Simulation summary

Si, aluminum–indium complex (AlSi–InSi), charge 0, atom: Si with 3 Si at 2.34 to 2.37 Å and 1 Al at 2.39 Å, 2.4 Å from the defect
functional: PBEsol ΔSCF on r²SCAN geometries
remark: such values missed their lab check; one k-point can split like atoms by about 0.3 eV; the frozen core may make Si's shifts 10 to 20% too large
Si 2p binding energy shift with respect to the pristine bulk: -0.38 eV

single Au atom on freestanding monolayer 1H-WSe₂ with an O_Se substitutional defect in the upper face
functional: HSE06+rVV10 on r²SCAN+rVV10 geometries
remark: the same calculation in r2SCAN+rVV10 missed its lab check
binding energy at the global-minimum site with respect to the free atom, positive if bound: 0.77 eV
ETS − E_free atom for penetration through the sheet: 3.11 eV
energy relative to an adatom on the pristine sheet at its deepest site: 0.04 eV
ETS for penetration vs. adatom on the pristine sheet: 3.92 eV

C2H5C5H4 overlayer on Ni–Si-terminated NiSi(111), simulation cell of 1.16 nm² in the surface plane
functional: r²SCAN+rVV10//rev-vdW-DF2
remark: not checked against measurements
E_f per adsorbate at 0.9 nm⁻² (average, referenced to CH₄(g) and H₂(g)): 5.80 eV
E_f per adsorbate at 1.7 nm⁻² (average, referenced to CH₄(g) and H₂(g)): 5.89 eV
E_f per adsorbate at 2.6 nm⁻² (average, referenced to CH₄(g) and H₂(g)): 5.94 eV
E_f per adsorbate at 3.5 nm⁻² (average, referenced to CH₄(g) and H₂(g)): 6.65 eV
E_f per adsorbate at 4.3 nm⁻² (average, referenced to CH₄(g) and H₂(g)): 7.22 eV

bimolecular gas-phase exchange BCl₃ + SiH₃N(CH₃)₂ → BCl₂N(CH₃)₂ + SiH₃Cl
functional: ωB97X-D3(BJ)
S(TS) − S(separated reactants) at 298 K and 1 bar on the singlet spin surface: -194.6 J/(mol K)
zero-point vibrational energy contribution to the enthalpy of activation from separated reactants along the singlet path: 10.0 kJ mol⁻¹

clean Ru(0001) vs. SiOCH modelled as methylated a-SiO₂ with 2.8 Si-CH₃/nm² and 1.4 OH/nm², initial uptake of bis(ethylcyclopentadienyl)ruthenium after the inhibitor methoxytrimethylsilane (100 Pa; a full layer wherever it stays), P_prec = 10 Pa
functional: transition-state theory on rev-vdW-DF2//r²SCAN+rVV10 (no better than guessing on published processes)
remark: this method missed its lab check on sticking probabilities; first steps on ideal surfaces, not a film's selectivity; one patch of a glass that a learned potential made; the limits are for a further step that takes 1 s or no time; the slab may have a lower form; this approach missed its lab check on selectivity; uptake on Ru(0001) is rough; uptake on SiOCH may be too high
lower estimate of log10 of the relative uptake rate, Ru(0001) vs. SiOCH, at T = 150 °C: 6.2
upper limit of the log10 uptake-rate ratio Ru(0001)/SiOCH at 150 °C: 9.2

MgO, hydrogen interstitial (Hᵢ), +1 charge state, 1 × 10²⁰ defects per cm³, excluding phonon scattering by free carriers
functional: HSE06 (partly with r²SCAN force constants) + T-matrix and Boltzmann transport
remark: the same calculation in r2SCAN missed its lab check on dopants that give free carriers; the defect's scattering is probably a little low
lattice thermal conductivity at 300 K with defect scattering from force-constant changes only (defect mass neglected): 43.9 W/mK

the gas-phase reaction InCl2(acac) → InCl(acac) + Cl, acac: acetylacetonato
functional: CCSD(T)//PBE0-D3(BJ)
remark: not checked against measurements
bond dissociation energy at 298 K (as an enthalpy): 384.5 kJ mol⁻¹

otherwise hydrogen-covered silicon (001)-(2×1) surface, reaction Si2H6(g) → SiH3* + SiH3* (dissociative adsorption; SiH3 goes to the Si atom and SiH3 to the C atom) at the two atoms of one dimer (bare Si and bare C), 2.36 nm² slab cell
functional: r²SCAN+rVV10
remark: not checked against measurements
pre-reaction adsorption energy, negative when bound: -0.45 eV
energy change on going from the separated reactants to the product: -2.61 eV